Simulation summary

clean Co(0001), reaction HfCl4 → HfCl3* + Cl*, 0.84 nm² of surface per supercell / r2SCAN+rVV10 / Bader charge of the reacting Co atom at the transition state: 0.03 e / Bader charge of the reacting Hf atom at the transition state: 2.07 e / Bader charge of the reacting Cl atom at the transition state: -0.63 e